We ran r2SCAN-L on substitutional As on the Te site (As_Te) in CdPb2SeTe2 (space group P-3m1) (substitution level 1/8) (remark: doubtful: it includes the strain energy of another functional's geometry) and found that its substitution energy E_sub is 1.48 eV.
When substitutional Cd on the Hg site (Cd_Hg) (2-fold site) in Hg2OCl (space group P-1) (substitution level 1/16) is calculated with r2SCAN, the substitution energy E_sub is -1.16 eV.